According to r2SCAN meta-GGA, triclinic silver copper ruthenium fluoride AgCu2RuF8 [P-1] (remark: without LO-TO splitting) has an ω<sub>max</sub>(Γ) of 518 1/cm.
At the r2SCAN meta-GGA level, TiPd<sub>2</sub> [#139] (remark: has imaginary modes; without LO-TO splitting) shows an ω<sub>max</sub>(Γ) of 211 1/cm.
According to r2SCAN+rVV10, indium monotelluride (InTe) [#225] (remark: without LO-TO splitting) has an ω<sub>max</sub>(Γ) of 87 1/cm.
According to r2SCAN meta-GGA, Zr<sub>3</sub>GeO<sub>8</sub> [#121] (remark: without LO-TO splitting) has an ω<sub>max</sub>(Γ) of 763 1/cm.
According to r2SCAN meta-GGA, Lu2O2S [P-3m1] (remark: without LO-TO splitting) has an ω<sub>max</sub>(Γ) of 491 1/cm.
According to r2SCAN+rVV10, 2H-WTe2 [P63/mmc] (remark: without LO-TO splitting) has an ω<sub>max</sub>(Γ) of 247 1/cm.
At the r2SCAN+U level, CrSnVO<sub>6</sub> [#102] (remark: without LO-TO splitting) shows an ω<sub>max</sub>(Γ) of 789 1/cm.
At the r2SCAN+rVV10 level, cesium potassium antimonide (CsK<sub>2</sub>Sb) [#225] (remark: without LO-TO splitting) shows an ω<sub>max</sub>(Γ) of 114 1/cm.